Simulation summary

Q: What does r2SCAN+rVV10 give for Ba3PbSe4 [Pm-3m, cubic]?
A: The mean mass of the heavier carrier is 0.40 mₑ.

Q: What does r2SCAN+rVV10 give for LiIn2SbSe2 [I-4m2, tetragonal]?
A: The mean mass of the heavier carrier is 0.46 mₑ.

Task: estimate the DFT-r2SCAN result for Li8As2Te [Immm, orthorhombic].
Answer: mean mass of the heavier carrier 0.59 mₑ

Task: estimate the r2SCAN+rVV10 result for CsSnIBr2 [P4/mbm, tetragonal].
Answer: mean mass of the heavier carrier 0.13 mₑ

Task: estimate the r2SCAN+rVV10 result for Sr2PbSe3 [I4/mmm, tetragonal].
Answer: mean mass of the heavier carrier 0.25 mₑ

Task: estimate the DFT-r2SCAN result for cadmium germanium diphosphide chalcopyrite.
Answer: mean mass of the heavier carrier 0.34 mₑ

Q: What does r2SCAN+rVV10 give for InAl3Sb4 [I-42m]?
A: The mean mass of the heavier carrier is 0.38 mₑ.

Q: What does r2SCAN+rVV10 give for Na2AuSb [Cmcm, orthorhombic]?
A: The mean mass of the heavier carrier is 0.34 mₑ and the contrast between the electrons' and the holes' directions is 1.1.